{"compound": "MgCd2SeTe2", "space_group": "P3m1", "system": "neutral H_i center, 36-site supercell, all Δμ = 0 relative to the elemental phases", "method": "SCAN+rVV10", "remark": "doubtful: it includes the strain energy of another functional's geometry", "formation enthalpy [eV]": 1.64}
{"compound": "CdZn4O5", "space_group": "I-4m2", "system": "Ga_Zn center (site 1 of 2), sublattice concentration 1/20", "method": "HSE06", "remark": "doubtful: it includes the strain energy of another functional's geometry", "ΔE_sub [eV]": -0.70}
{"compound": "WSi", "space_group": "P4/nmm", "system": "(110)-oriented surface, film thickness 11.2 Å", "method": "r2SCAN", "WF [eV]": 4.52}
{"compound": "Rb4SSe", "space_group": "R-3m", "system": "(11-20)-oriented surface, film thickness 8.3 Å", "method": "PBEsol+D3(BJ)", "remark": "doubtful: it includes the strain energy of another functional's geometry", "surface formation energy [J/m^2]": 0.37}
{"compound": "Ru2GeSn", "space_group": "P4/mmm", "system": "neutral V_Sn center, 32-site supercell, all Δμ = 0 relative to the elemental phases", "method": "SevenNet-l3i5 (machine-learned potential)", "remark": "doubtful: it relaxed to a cell whose proportions differ from the given one's by over 8%", "formation enthalpy [eV]": -0.12}
{"compound": "HfZr2TiN4", "space_group": "P3m1", "method": "r2SCAN", "length of lattice vector a [angstrom]": 3.118, "cell parameter along the c axis [angstrom]": 10.77, "volumetric mass density [g/cm^3]": 8.514, "⟨dNN⟩ [angstrom]": 2.237, "shortest interatomic distance d_min [angstrom]": 2.193}
{"compound": "TiPt2SSe5", "space_group": "P3m1", "system": "I_S center, sublattice concentration 1/4", "method": "MS1", "remark": "doubtful: it includes the strain energy of another functional's geometry", "ΔE_sub [eV]": 0.82}
{"compound": "Ga4Al4PAs7", "space_group": "R3", "system": "neutral V_As center (site 1 of 3), 32 atoms/cell", "method": "r2SCAN", "average outward breathing displacement of the defect's nearest neighbours [angstrom]": 0.002, "largest displacement of a host atom [angstrom]": 1.055}